Compound & Symmetry & Functional & Remark & Energy of mixing from Pb and Zn in the Fm-3m structure [meV/atom] \\
\hline
Zn3Pb & Pm-3m & RPBE & doubtful: the cell and its end members may not have kept one structure & 243.9 \\